DFT results

| Formula | Symmetry | Method | Result |
|---|---|---|---|
| HfMnPd14 | P4/mmm | optB88-vdW | density of electronic states g(E) within roughly 0.4 eV on either side of the Fermi level 1.015 states/eV per atom; spin polarization around the Fermi energy -0.48 %; largest local magnetic moment (spin contribution) 3.978 Bohr magnetons |
| Sr4Pd6Zn2Al7Ga | I-42m | BEEF-vdW | density of electronic states g(E) within roughly 0.4 eV on either side of the Fermi level 0.543 states/eV per atom |